TiYO₃ in P6₃/mmc, No. 194 (same cell size and shape as YScO₃) was studied in r²SCAN, where its electronic density of states near the Fermi level (within about 0.2 eV) equals 0.502 states/eV per atom, its degree of spin polarisation around EF equals 56.54 % and its highest spin moment of any atom equals 0.203 μ_B. When unstrained TiYO3 (Pnma) is measured, the ordered moment is 0.77 μB (powder, for Ti, low temperature, neutron diffraction). Within PBE, MoZrN₂ in R3̄m, No. 166 is found to have an electronic density of states near the Fermi level (within about 0.2 eV) of 0.528 states/eV per atom and a ⟨vF⟩ of 4.832 10⁵ m/s. Within PBE, a sheet of MoReSe4 (on the lattice of MoReS4) is found to have a work function of 4.21 eV. β-NaFeO2-type InLiS₂ was studied in PBE, where its largest S–ligand distance in the first coordination shell equals 2.502 Å. 10H-SiC in P3m1, No. 156 (+3.6% biaxial strain parallel to (0001), zero out-of-plane strain) was studied in PBEsol, where its E(ε) − E(0) equals 46.84 meV atom⁻¹ and its average in-plane stress (tensile positive) equals 18.63 GPa. Within PET-OMat-S (machine-learned potential), AuCoMn₂P₂ in Pmn2₁, No. 31 (remark: without LO-TO splitting) is found to have a highest-frequency Γ mode without LO–TO splitting of 414 cm-1. LaBiAl2O6 in R32 (+2% biaxial strain in the (0001) plane) was studied in r²SCAN, where its out-of-plane strain ε⊥ for the (0001) orientation equals -0.911 %. cubic BaSnO3 in Pm-3m was studied in PBEsol, where its ρ equals 7.201 g/cm³, its mean nearest-neighbor separation equals 2.232 Å, its length of lattice vector a equals 4.123 Å and its shortest interatomic distance involving Sn equals 2.062 Å. When it is measured, the density is 7.24 g/cm³ and a = 4.115 Å (cubic perovskite).